Calculated properties

rev-vdW-DF2 gives Se_S point defect in suspended monolayer 1T-HfS2 (remark: not checked against measurements) a ΔHf for q = 0 with solid Se and α-S as reservoirs of 0.45 eV. rev-vdW-DF2 predicts that an adatom of Se on free-standing monolayer WSe2 (2H) under 4% biaxial tension (remark: not checked against measurements) has a charge-neutral formation energy relative to the elemental solid of Se of 1.38 eV, a formation energy of the neutral defect under W-rich conditions of 2.05 eV and a formation energy of the neutral defect under Se-rich conditions of 1.38 eV. r²SCAN+rVV10 predicts that Sb_ad on free-standing ML 2H-MoS2 (remark: not checked against measurements) has a charge-neutral formation energy relative to the elemental solid of Sb of 2.51 eV. rev-vdW-DF2 gives Ta_Zr point defect in suspended monolayer 1T-ZrS2 (remark: not checked against measurements) a formation energy when neutral (from bcc Ta and hcp Zr) of 2.01 eV. r²SCAN+rVV10 predicts that substitutional defect In_S in an unsupported 2H-WS2 sheet one monolayer thick (remark: a lower bound, as the guest's own compounds aren't counted; not checked against measurements) has a formation enthalpy of the neutral defect in the W-rich limit, with the In chemical potential set by solid In of 2.15 eV and a formation enthalpy of the neutral defect in the S-rich limit, with the In chemical potential set by solid In of 3.42 eV. rev-vdW-DF2 gives Al on Mo's site in free-standing monolayer 2H-MoTe2 (remark: a lower bound, as the guest's own compounds aren't counted; not checked against measurements) an E_form of the neutral defect, Mo-rich, Al reference: fcc bulk of 2.26 eV and an E_form of the neutral defect, Te-rich, Al reference: fcc bulk of 1.73 eV. r²SCAN+rVV10 predicts that Pd on Pt's site beside a vacancy of Se in free-standing monolayer 1T-PtSe2 (remark: a lower bound, as the guest's own compounds aren't counted; not checked against measurements) has an E_form of the neutral defect, Pt-rich, Pd reference: fcc bulk of 1.73 eV and an E_form of the neutral defect, Se-rich, Pd reference: fcc bulk of 1.20 eV. rev-vdW-DF2 gives F adatom (on S face) on free-standing Janus 2H-MoSSe monolayer (remark: not checked against measurements) an E_form (neutral, from F2 gas) of -0.62 eV. hybrid DFT (HSE06) gives C_Sn point defect in suspended monolayer 1T-SnS2 (remark: not checked against measurements) a formation energy when neutral (from graphite and α-Sn) of 4.59 eV. hybrid DFT (HSE06) gives sulfur substituting for selenium in a free-standing black-phosphorus-like puckered SnSe monolayer (remark: not checked against measurements) a formation energy when neutral (from α-S and solid Se) of -0.01 eV. rev-vdW-DF2 gives Si substitutional at the Se site of freestanding single-layer InSe (remark: a lower bound, as the guest's own compounds aren't counted; not checked against measurements) an energy of formation when neutral, indium-rich, taking silicon from its diamond-structure crystal of 2.01 eV and an energy of formation when neutral, selenium-rich, taking silicon from its diamond-structure crystal of 2.90 eV. rev-vdW-DF2 gives Ir on Pt's site in free-standing monolayer 1T-PtS2 (remark: a lower bound, as the guest's own compounds aren't counted; not checked against measurements) an E_form of the neutral defect, Pt-rich, Ir reference: fcc bulk of 0.71 eV and an E_form of the neutral defect, S-rich, Ir reference: fcc bulk of -0.28 eV. hybrid DFT (HSE06) gives Mo_W in free-standing monolayer Janus 2H-WSSe (remark: not checked against measurements) a zero-charge formation energy from bcc Mo and bcc W metals of -0.30 eV. rev-vdW-DF2 predicts that Cr_ad on free-standing ML 2H-MoSe2 (remark: not checked against measurements) has a formation enthalpy of the neutral defect with respect to bcc Cr of 3.19 eV. hybrid DFT (HSE06) gives Se on N's site in free-standing monolayer h-BN (remark: depends on the cell's size; a lower bound, as the guest's own compounds aren't counted; not checked against measurements) a formation enthalpy of the neutral defect in the B-rich limit, with the Se chemical potential set by solid Se of 2.99 eV and a formation enthalpy of the neutral defect in the N-rich limit, with the Se chemical potential set by solid Se of 5.66 eV. rev-vdW-DF2 gives a single Ag atom adsorbed on suspended single-layer black phosphorus (remark: not checked against measurements) a neutral defect formation energy referenced to fcc Ag of 1.42 eV. r²SCAN+rVV10 predicts that Ge on Sn's site in free-standing monolayer 1T-SnSe2 (remark: not checked against measurements) has a formation energy when neutral (from diamond-structure Ge and α-Sn) of 0.96 eV. r²SCAN+rVV10 predicts that Ag substitutional at the Sn site of freestanding single-layer SnO (remark: not checked against measurements) has a formation energy when neutral (from fcc Ag and α-Sn) of 3.06 eV.